| compound | symmetry | system | theory | remark | result |
|---|---|---|---|---|---|
| C14 YOs₂ | P6₃/mmc | r2SCAN structure | r²SCAN with spin–orbit coupling | - | Sharvin conductance per unit area through the (0001) plane 0.681 ×10¹⁵ S/m²; Sharvin conductance per unit area through the (101̄0) plane 0.465 ×10¹⁵ S/m²; Sharvin conductance per unit area through the (112̄0) plane 0.469 ×10¹⁵ S/m²; Sharvin conductance per unit area through the (101̄1) plane 0.563 ×10¹⁵ S/m² |
| orthorhombic CaPtAl | Pnma | r2SCAN structure, axes b < a < c | r²SCAN | - | Sharvin conductance per unit area through the (001) plane 0.291 ×10¹⁵ S/m²; Sharvin conductance per unit area through the (100) plane 0.418 ×10¹⁵ S/m²; Sharvin conductance per unit area through the (010) plane 0.609 ×10¹⁵ S/m²; Sharvin conductance per unit area through the (110) plane 0.587 ×10¹⁵ S/m²; Sharvin conductance per unit area through the (101) plane 0.371 ×10¹⁵ S/m²; Sharvin conductance per unit area through the (011) plane 0.553 ×10¹⁵ S/m² |
| cubic Laves phase YIr₂ | - | r2SCAN structure | LAK | - | Sharvin conductance per unit area through the (001) plane 0.309 ×10¹⁵ S/m²; Sharvin conductance per unit area through the (110) plane 0.292 ×10¹⁵ S/m²; Sharvin conductance per unit area through the (111) plane 0.294 ×10¹⁵ S/m² |
| C54 TiSi2 | Fddd | with a the shortest axis and c the longest | HSE06 | not checked against measurements | Sharvin conductance per unit area through the (111) plane 0.619 ×10¹⁵ S/m²; average Sharvin conductance per unit area over all plane orientations 0.602 ×10¹⁵ S/m² |
| tetragonal Ta₅Ga₃ | I4/mcm | r2SCAN structure | PBEsol | - | Sharvin conductance per unit area through the (001) plane 0.456 ×10¹⁵ S/m²; Sharvin conductance per unit area through the (100) plane 0.273 ×10¹⁵ S/m²; Sharvin conductance per unit area through the (110) plane 0.267 ×10¹⁵ S/m²; Sharvin conductance per unit area through the (101) plane 0.440 ×10¹⁵ S/m²; Sharvin conductance per unit area through the (111) plane 0.421 ×10¹⁵ S/m² |
| CsCl-type LiAg | Pm-3m | r2SCAN structure | r²SCAN with spin–orbit coupling | - | Sharvin conductance per unit area through the (001) plane 0.758 ×10¹⁵ S/m²; Sharvin conductance per unit area through the (110) plane 0.733 ×10¹⁵ S/m²; Sharvin conductance per unit area through the (111) plane 0.793 ×10¹⁵ S/m² |
| L21 ScNi₂In | - | - | HSE06 | not checked against measurements; this method has a lower state, which isn't used | Sharvin conductance per unit area through the (001) plane 0.759 ×10¹⁵ S/m²; Sharvin conductance per unit area through the (110) plane 0.829 ×10¹⁵ S/m²; Sharvin conductance per unit area through the (111) plane 0.884 ×10¹⁵ S/m²; average Sharvin conductance per unit area over all plane orientations 0.827 ×10¹⁵ S/m² |
| famatinite-type Cu₃SbSe₄ | - | r2SCAN structure | r²SCAN | - | Sharvin conductance per unit area through the (001) plane 0.119 ×10¹⁵ S/m²; Sharvin conductance per unit area through the (100) plane 0.154 ×10¹⁵ S/m²; Sharvin conductance per unit area through the (110) plane 0.156 ×10¹⁵ S/m²; Sharvin conductance per unit area through the (101) plane 0.147 ×10¹⁵ S/m²; Sharvin conductance per unit area through the (111) plane 0.151 ×10¹⁵ S/m² |
| 1T-palladium ditelluride | - | r2SCAN structure | PBEsol | without dispersion, so weakly bound layers or chains may lie too far apart | Sharvin conductance per unit area through the (0001) plane 0.525 ×10¹⁵ S/m²; Sharvin conductance per unit area through the (101̄0) plane 0.567 ×10¹⁵ S/m²; Sharvin conductance per unit area through the (112̄0) plane 0.571 ×10¹⁵ S/m²; Sharvin conductance per unit area through the (101̄1) plane 0.552 ×10¹⁵ S/m² |
| orthorhombic CaNiIn₄ | Cmcm | r2SCAN structure, axes a < c < b | PBEsol | - | Sharvin conductance per unit area through the (111) plane 0.523 ×10¹⁵ S/m² |
| C14 Laves phase Na₂Ba | P6₃/mmc | r2SCAN structure | HSE06 | a lower, magnetic state may exist | Sharvin conductance per unit area through the (0001) plane 0.141 ×10¹⁵ S/m²; Sharvin conductance per unit area through the (101̄0) plane 0.228 ×10¹⁵ S/m²; Sharvin conductance per unit area through the (112̄0) plane 0.236 ×10¹⁵ S/m²; Sharvin conductance per unit area through the (101̄1) plane 0.221 ×10¹⁵ S/m² |
| cubic CuAu₃ | Pm3̄m | - | r²SCAN with spin–orbit coupling | not checked against measurements | Sharvin conductance per unit area through the (001) plane 0.660 ×10¹⁵ S/m²; Sharvin conductance per unit area through the (110) plane 0.695 ×10¹⁵ S/m²; Sharvin conductance per unit area through the (111) plane 0.678 ×10¹⁵ S/m²; average Sharvin conductance per unit area over all plane orientations 0.679 ×10¹⁵ S/m² |